We ran r2SCAN-D4//PBE0-D3(BJ) on the gas-phase reaction GeH3I → GeH3 + I and found that its bond dissociation enthalpy at 298 K is 268.0 kJ/mol.

We ran ωB97M-V//PBE0-D3(BJ) on the gas-phase reaction Ru(iPr-amd)2(CO)2 → Ru(iPr-amd)2(CO) + CO (iPr-amd: N,N'-diisopropylacetamidinato) (remark: this method missed its lab check) and found that its bond dissociation enthalpy at 298 K is 179.3 kJ/mol, its Gibbs energy of reaction at 298 K and 1 bar is 126 kJ/mol, its Gibbs energy of reaction at 500 K and 1 bar is 90 kJ/mol and its Gibbs energy of reaction at 700 K and 1 bar is 54 kJ/mol.

We ran ωB97M(2)//PBE0-D3(BJ) on the gas-phase reaction Hf(NEt2)4 → Hf(NEt2)3 + NEt2 (remark: not checked against measurements) and found that its bond dissociation enthalpy at 298 K is 397.2 kJ/mol.

When the gas-phase reaction Ti(nBu)Cl3 → TiCl3 + nBu is calculated with ωB97M(2)//PBE0-D3(BJ), the bond dissociation enthalpy at 298 K is 217.9 kJ/mol.

When the gas-phase reaction SbH2(SH) → SbH2 + SH is calculated with r2SCAN-D4//PBE0-D3(BJ) (remark: not checked against measurements), the bond dissociation enthalpy at 298 K is 243.9 kJ/mol.

We ran PBE0-D3(BJ) on the gas-phase reaction Co(MeCp)(C4H6) → Co(C4H6) + MeCp (C4H6: butadiene) (remark: not checked against measurements; a ground state's spin is unsure) and found that its bond dissociation enthalpy at 298 K is 355.9 kJ/mol and its reaction entropy at 298 K and 1 bar is 226 J/(mol K).

We ran CCSD(T)//PBE0-D3(BJ) on the gas-phase reaction PtCl2(PMe3)2 → PtCl(PMe3)2 + Cl (remark: not checked against measurements) and found that its bond dissociation enthalpy at 298 K is 381.9 kJ/mol.

We ran ωB97M-V//PBE0-D3(BJ) on the gas-phase reaction Pt(EtCp)Me3 → PtMe3 + EtCp (remark: not checked against measurements) and found that its bond dissociation enthalpy at 298 K is 307.1 kJ/mol, its Gibbs energy of reaction at 298 K and 1 bar is 240 kJ/mol, its Gibbs energy of reaction at 500 K and 1 bar is 194 kJ/mol and its Gibbs energy of reaction at 700 K and 1 bar is 148 kJ/mol.